{"formula": "Pa(BH4)3", "sg": "Fm-3c", "xc": "r²SCAN", "unsigned quadrupole coupling constant (QCC) of H [MHz]": 0.118, "highest H NQR frequency [MHz]": 0.095}
{"formula": "NaAg3Cl4", "sg": "I-42m", "xc": "HSE", "calculated band gap E_g [eV]": 2.79}
{"formula": "IrZn4Ga", "sg": "C2/c", "xc": "r²SCAN", "V_zz(Ga) [×10²¹ V/m²]": -16.1, "gallium electric field gradient (EFG) asymmetry parameter": 0.30, "unsigned quadrupole coupling constant (QCC) of Ga [MHz]": 66.6, "highest Ga NQR frequency [MHz]": 33.8}
{"formula": "Sr3Pt8Ga", "sg": "R3m", "xc": "r²SCAN", "closest Pt–Ga contact distance [Å]": 2.65, "nearest-neighbour spacing d(Pt–Pt) [Å]": 2.69, "closest Sr–Pt contact distance [Å]": 3.08}
{"formula": "Ra3Bi2O6", "sg": "I4/mmm", "xc": "r²SCAN", "average electron effective mass [m_0]": 0.62}
{"formula": "C12H24Al2F12N24Zn3", "sg": "R-3", "xc": "r²SCAN+rVV10", "energy above the convex hull [meV/atom]": 97, "E_coh [eV/atom]": 4.53, "ρ_calc [g/cm3]": 2.10}
{"formula": "Co4Si5", "sg": "P2_1/m", "xc": "r²SCAN", "mean Bader basin volume V_Bader of Co [Å^3]": 12.3, "mean Bader basin volume V_Bader of Si [Å^3]": 11.5}
{"formula": "Sr2Pt5Ag5", "sg": "Pmmm", "xc": "r²SCAN", "bare intraband plasma frequency ħω_p [eV]": 4.30, "lowest principal unscreened plasma frequency [eV]": 3.90, "−Re(ε)/Im(ε) at a wavelength of 633 nm": 0.15, "solar absorptance α_s (opaque) [%]": 42, "luminous transmittance T_lum for a 10 nm thin film [%]": 24, "width of the hyperbolic region [eV]": 0.00}
{"formula": "K5PuO6", "sg": "C2/m", "xc": "r²SCAN+U", "local magnetic moment on Pu [μB]": 1.30}
{"formula": "Ca6Mg3Ag", "sg": "P2_1/m", "xc": "r²SCAN", "Ag 4d orbital occupancy per atom": 9.9, "mean energy of the filled silver 4d states measured from the Fermi level [eV]": -4.90}
{"formula": "C15H13MnNO5", "sg": "P-1", "xc": "r²SCAN+rVV10 shifted to the HSE06 gap", "refractive index in the long-wavelength limit": 1.77, "electronic dielectric constant": 3.15, "refractive index at a wavelength of 589 nm": 1.86, "birefringence in the long-wavelength limit": 0.158, "birefringence Δn at 589 nm": 0.229, "direct absorption edge (α = 1 μm⁻¹) [eV]": 2.64}
{"formula": "CsRbZnF5", "sg": "Pmmm", "xc": "r²SCAN + SOC", "Zn orbital magnetic moment (spin quantization axis along b) [μB]": 0.010, "orbital contribution to the Zn magnetic moment with spins oriented along the c axis [μB]": 0.010}
{"formula": "Zr4BiSbP2", "sg": "P-6m2", "xc": "r²SCAN", "bulk modulus K [GPa]": 117}
{"formula": "Cs2MgFe(CN)6", "sg": "Fm-3m", "xc": "r²SCAN + SOC", "valence-band spin splitting [meV]": 0.00, "valence-band spin-splitting coefficient α [eV Å]": 0.00, "conduction-band spin splitting [meV]": 0.00, "conduction-band spin-splitting coefficient α [eV Å]": 0.00}
{"formula": "TiNb3Ir4", "sg": "P4/mmm", "xc": "r²SCAN", "ρλ product along the least favorable axis [×10⁻¹⁶ Ω m²]": 14.6}
{"formula": "Li2TlPuCl8", "sg": "Cmmm", "xc": "HSE", "calculated band gap E_g [eV]": 1.83}